CeIrGe (Pnma) by r²SCAN => states at Fermi level with spin-orbit coupling 1.21 per eV per atom
MgZr5Ru6 (Immm) by r²SCAN => nearest neighbours (Zr–Ru) 2.74 Å, nearest neighbours (Mg–Ru) 2.83 Å
Cu3B2P2O9(HPO4)(OH)2 (Cc) by HSE => calculated band gap 3.71 eV
Hf2TiIn (P4/mmm) by r²SCAN => reflectance (450 nm) 52 %, reflectance (550 nm) 57 %, reflectance (633 nm) 58 %, reflectance (650 nm) 58 %
monoclinic C10H14O3 (P21) by r²SCAN+rVV10 => elastic constant (C44) 3.3 GPa, elastic constant (C55) 7.5 GPa, elastic constant (C66) 4.2 GPa, elastic constant (C15) 0.4 GPa, elastic constant (C25) -1.0 GPa, elastic constant (C35) 0.4 GPa
rhombohedral Ba1 F6 Se1 (R-3m) by r²SCAN => volume 15.5 Å³/atom
rhombohedral Ag2 Cl6 Hg1 Mn1 (R3) by r²SCAN+U+rVV10 => net magnetic moment 0.00 μB/atom
orthorhombic Mo1 O8 Pa1 Sc2 (Cmmm) by r²SCAN => electron density of states mass 6.4 m_e, effective density of conduction states at 300 K 4.1e+20 per cm³, distance to the next conduction band of its spin 0.13 eV, hole mass 8.1 m_e, hole density of states mass 9.4 m_e, effective density of valence states at 300 K 7.3e+20 per cm³
tetragonal Al9 Mg1 Pt2 (I41/amd) by r²SCAN => interband ε2 (0.5 eV) 123, interband ε2 (0.75 eV) 94, interband ε2 (1 eV) 58, interband ε2 (1.25 eV) 52, interband ε2 (1.5 eV) 44, interband ε2 (2 eV) 31
orthorhombic Bi1 O4 Re1 (Cmcm) by r²SCAN => shear modulus 69.3 GPa, Young's modulus 180 GPa, Poisson ratio 0.30, density 9.57 g/cm³, hydrostatic bulk modulus 138 GPa, universal anisotropy index 1.3
LiMgPdSn-type CrFeCoAl by r²SCAN => sunlight absorbed by an opaque piece 42 %, daylight through a 10 nm film 14 %, mean interband ε2 from 800 to 2500 nm 35
La3CuO6 (Cmc21) by r²SCAN => gap slope with pressure -5.6 meV/GPa, calculated gap slope with log volume 0.64 eV, calculated least direct gap slope with log volume 0.48 eV, log moment slope with log volume 0.10, hydrostatic bulk modulus 115 GPa